DFT (LDA) gives CuCl2 [Fm-3m] a density of states within about 0.2 eV of the Fermi level of 1.500 states/eV per atom and a mean Fermi velocity of 1.814 10⁵ m/s. In experiments on unstrained HfO2 (phase not stated), the band gap is 5.5 eV (approximate). DFT (PBEsol) gives polar orthorhombic HfO2 [Pca2_1] (uniaxially strained by -1.6% along [010]) a calculated band gap of 4.42 eV. DFT (PBEsol) predicts that NbSi6C5Ge2 [R3m] has a lattice constant a of 3.103 Å, a lattice constant c of 66.73 Å, a density of 4.180 g/cm³ and a mean distance to the nearest neighbour of 2.044 Å. PBE+D3(BJ) predicts that ZnSiN2 [R3m] has a lattice constant a of 3.060 Å, a lattice constant c of 15.56 Å, a density of 4.797 g/cm³, a mean distance to the nearest neighbour of 1.779 Å, a shortest distance from Si to its first shell of neighbours of 1.650 Å and a longest distance from Si to its first shell of neighbours of 1.650 Å. When BiFeO3 (perovskite, R3c) is measured, the ordered moment is 3.7 μB (for Fe, neutron diffraction). LDA+U predicts that BiFeO3 [R3c] (moments aligned ferromagnetically) has a largest spin moment on one atom of 4.317 μB. SevenNet-0 (machine-learned potential) gives Ni8GeSi7 [Pm] (-3% biaxial strain in the (100) plane) a volume of 12.2 Å³/atom. WC predicts that a sheet of C (+1.6% biaxial strain in its plane) has an energy relative to the unstrained cell of 14.92 meV/atom and a mean in-plane stress, positive in tension of 6.338 N/m. DFT (r2SCAN) predicts that ReO3-type AlF3 (biaxial ε_∥ = -1%, (001) plane) (remark: doubtful) has a hole mass (harmonic mean over directions) of 2.496 m_e. PET-MAD-S 1.6 (machine-learned potential) predicts that zinc blende BP [F-43m] ((001)-plane biaxial strain: +2.4%, cell clamped out of plane) has an energy relative to the unstrained cell of 16.63 meV/atom and a mean in-plane stress, positive in tension of 9.138 GPa. As measured, unstrained BaTiO3 (tetragonal, P4mm) has a smallest direct gap of 3.05 eV (single crystal, 298 K, from k^2 extrapolation, optical absorption edge). GW (G0W0 from LDA) predicts that rhombohedral BaTiO3 [R3m] (biaxial ε_∥ = -1%, (0001) plane) has a calculated smallest direct gap of 4.130 eV. PET-OMat-S (machine-learned potential) gives ordered Sn0.1Si0.4Ge0.5 [I-4m2] (remark: without LO-TO splitting) a highest zone-center phonon frequency of 388 cm-1. PBE+U predicts that Li3MnF7 [R3m] has a volume of 13.1 Å³/atom. CHGNet 0.3.0 (machine-learned potential) gives cubic perovskite RbMnF3 [Pm-3m] (+3% uniaxial strain along [110], other dimensions held) an energy relative to the unstrained cell of 3.924 meV/atom and a uniaxial stress, positive in tension of 2.377 GPa. GFN1-xTB (tight binding) gives SiC [R3m] (under 9 GPa pressure) a density of states within about 0.2 eV of the Fermi level of 0.146 states/eV per atom. HSE06@PBE gives Mg5ZnS6 [C2/m] a calculated band gap of 2.92 eV. DFT (PBE) predicts that Cs2AuInI6 [Pmn2_1] has a hole mass (harmonic mean over directions) of 0.971 m_e.